At the DFT-HSE06 level, AgIn3As2Te2 (space group P-4m2) shows a calculated minimum direct band gap of 0.42 eV. At the DFT-HSE06 level, Zn4TeSe3 (space group I-42m) shows a calculated minimum direct band gap of 2.30 eV. At the DFT-HSE06 level, Mg2GaSbN4 (space group Pmn21) shows a calculated minimum direct band gap of 2.70 eV, a density of 4.81 g/cc and an energy relative to competing phases of 30 meV per atom. According to DFT-HSE06, Ga2GeO5 (space group Pnnm) has a calculated minimum direct band gap of 4.50 eV, a calculated Eg (with SOC) of 4.50 eV, a density of 4.92 g/cc and an energy relative to competing phases of -4 meV per atom. As measured, it has a density of 4.98 g/cm³.